Simulation summary

- a-GaZnO (Ga:Zn = 1:5), Zn atom (bonded to 5 O at 1.94 to 2.35 Å), defect-free, quenched sample 4: HSE06 on r2SCAN geometries (remark: such values missed their lab check; a learned potential made the glass) ⁶⁷Zn quadrupolar coupling constant C_Q 18.7 MHz
- amorphous indium gallium zinc oxide with an atomic ratio of In:Ga:Zn = 3:2:1, Zn atom (bonded to 4 O and 1 H; to 5 O without the defect; 1.88 Å from the defect) at an O vacancy with one H 3.5 Å away (charge -1; as H on metal; the missing O was bonded to 1 Ga and 3 Zn; the metals nearest to the vacant site are Zn at 1.5 Å, Ga at 1.7 Å, Zn at 2.0 Å, In at 3.3 Å and Ga at 3.5 Å): LAK on r2SCAN geometries (remark: such values missed their lab check; a learned potential made the glass; metals trap two of the electrons, and in HSE06 such forms are almost never as stable as charge +1) ⁶⁷Zn quadrupolar coupling constant C_Q -14.1 MHz
- a-InZnO (In:Zn = 5:1), Zn atom (bonded to 4 O; 3.37 Å from the defect) at interstitial H (charge -1; as a hydroxyl; nearest metals In at 2.6 Å, In at 3.0 Å, In at 3.0 Å, In at 3.3 Å and In at 3.3 Å): LAK on r2SCAN geometries (remark: such values missed their lab check; a learned potential made the glass; the structure isn't a minimum in HSE06; it may ionize in a larger cell; metals trap two of the electrons, and in HSE06 such forms are almost never as stable as charge +1; includes a lasting rearrangement of the glass) ⁶⁷Zn quadrupolar coupling constant C_Q -22.0 MHz
- amorphous indium gallium zinc oxide with an atomic ratio of In:Ga:Zn = 1:3:2, Zn atom (bonded to 4 O at 1.94 to 2.10 Å), defect-free, quenched sample 6: HSE06 on r2SCAN geometries (remark: such values missed their lab check; a learned potential made the glass) ⁶⁷Zn quadrupolar coupling constant C_Q 35.8 MHz
- a-GaZnO (Ga:Zn = 1:2), Zn atom (bonded to 4 O; 3.41 Å from the defect) at an O vacancy holding two H (charge +2; as one H on metal and a hydroxyl; the missing O was bonded to 1 Ga and 3 Zn; nearest metals Ga at 1.7 Å, Zn at 2.1 Å, Zn at 2.3 Å, Zn at 2.9 Å and Ga at 3.4 Å): LAK on r2SCAN geometries (remark: such values missed their lab check; a learned potential made the glass) ⁶⁷Zn quadrupolar coupling constant C_Q 31.0 MHz
- a-InZnO (In:Zn = 1:2), Zn atom (neighbours O at 1.94, 1.97 and 2.02 Å; H at 1.68 Å; nearest metal Zn at 2.94 Å; 1.68 Å from the defect) at an O vacancy holding one H (charge +1; as H on metal; the missing O was bonded to 2 In and 2 Zn; nearest metals Zn at 1.9 Å, In at 2.3 Å, Zn at 2.6 Å, In at 2.7 Å and Zn at 3.1 Å): r2SCAN (remark: such values missed their lab check; a learned potential made the glass) ⁶⁷Zn quadrupolar coupling constant C_Q -15.1 MHz, quadrupole asymmetry parameter η 0.79
- amorphous indium gallium zinc oxide with an atomic ratio of In:Ga:Zn = 5:1:6, Zn atom (bonded to 4 O; 3.48 Å from the defect) at interstitial H (charge -1; as a hydroxyl; nearest metals In at 2.7 Å, Zn at 2.7 Å, Ga at 2.8 Å, Zn at 2.8 Å and Zn at 3.3 Å): LAK on r2SCAN geometries (remark: such values missed their lab check; a learned potential made the glass; it may ionize in a larger cell; metals trap two of the electrons, and in HSE06 such forms are almost never as stable as charge +1) ⁶⁷Zn quadrupolar coupling constant C_Q 19.6 MHz
- amorphous In-Ga-Zn oxide (In:Ga:Zn = 1:1:2), Zn atom (bonded to 5 O at 1.93 to 2.16 Å), defect-free, quenched sample 8: HSE06 on r2SCAN geometries (remark: such values missed their lab check; a learned potential made the glass) ⁶⁷Zn quadrupolar coupling constant C_Q 27.4 MHz
- a-InGaZnO4 at a low density of 4.75 g/cm³, Zn atom (bonded to 3 O; 2.50 Å from the defect) at two interstitial H from a split H2 (charge 0; as one H on metal and a hydroxyl; the metals nearest to either H are Zn at 1.6 Å, Ga at 2.5 Å, Zn at 2.5 Å, Ga at 3.2 Å and In at 3.7 Å): LAK on r2SCAN geometries (remark: such values missed their lab check; a learned potential made the glass) ⁶⁷Zn quadrupolar coupling constant C_Q 55.4 MHz
- amorphous indium gallium zinc oxide with an atomic ratio of In:Ga:Zn = 4:1:1, Zn atom (bonded to 5 O at 2.00 to 2.13 Å), defect-free, quenched sample 7: HSE06 on r2SCAN geometries (remark: such values missed their lab check; a learned potential made the glass) ⁶⁷Zn quadrupolar coupling constant C_Q -11.1 MHz
- amorphous In-Ga-Zn oxide (In:Ga:Zn = 5:1:3), Zn atom (bonded to 4 O at 1.90 to 2.01 Å), defect-free, quenched sample 6: HSE06 on r2SCAN geometries (remark: such values missed their lab check; a learned potential made the glass) ⁶⁷Zn quadrupolar coupling constant C_Q -20.4 MHz
- amorphous indium gallium zinc oxide with an atomic ratio of In:Ga:Zn = 1:3:6, Zn atom (bonded to 4 O; 3.50 Å from the defect) at an O vacancy (charge 0; the missing O was bonded to 1 In, 1 Ga and 2 Zn; nearest metals Zn at 1.6 Å, Zn at 1.7 Å, In at 2.2 Å, Ga at 2.4 Å and Zn at 2.8 Å): HSE06 on r2SCAN geometries (remark: such values missed their lab check; a learned potential made the glass) ⁶⁷Zn quadrupolar coupling constant C_Q 13.0 MHz
- a-GaZnO (Ga:Zn = 1:1), Zn atom (bonded to 4 O; 3.30 Å from the defect) at an O vacancy with one H 3.9 Å away (charge -1; as H on metal; the missing O was bonded to 3 Ga; the metals nearest to the vacant site are Ga at 1.3 Å, Ga at 1.5 Å, Zn at 1.8 Å, Zn at 3.2 Å and Zn at 3.3 Å): r2SCAN (remark: such values missed their lab check; a learned potential made the glass; metals trap two of the electrons) ⁶⁷Zn quadrupolar coupling constant C_Q 16.1 MHz, quadrupole asymmetry parameter η 0.64
- amorphous Ga-Zn oxide (Ga:Zn = 5:1), Zn atom (bonded to 5 O; 2.47 Å from the defect) at an O vacancy (charge 0; the missing O was bonded to 1 Ga and 2 Zn; nearest metals Ga at 1.5 Å, Zn at 1.6 Å, Zn at 2.5 Å, Ga at 3.2 Å and Ga at 3.5 Å): LAK on r2SCAN geometries (remark: such values missed their lab check; a learned potential made the glass) ⁶⁷Zn quadrupolar coupling constant C_Q 29.0 MHz
- a-InZnO (In:Zn = 1:1), Zn atom (bonded to 4 O; 2.35 Å from the defect) at interstitial H (charge +1; as a hydroxyl; nearest metals Zn at 2.3 Å, Zn at 2.3 Å, Zn at 2.6 Å, Zn at 2.9 Å and In at 3.0 Å): LAK on r2SCAN geometries (remark: such values missed their lab check; a learned potential made the glass) ⁶⁷Zn quadrupolar coupling constant C_Q 19.0 MHz
- amorphous In-Ga-Zn oxide (In:Ga:Zn = 2:1:2), Zn atom (bonded to 4 O; 2.98 Å from the defect) at interstitial H (charge +1; as a hydroxyl; nearest metals In at 2.5 Å, In at 2.5 Å, In at 2.7 Å, Zn at 3.0 Å and In at 3.3 Å): LAK on r2SCAN geometries (remark: such values missed their lab check; a learned potential made the glass) ⁶⁷Zn quadrupolar coupling constant C_Q 24.9 MHz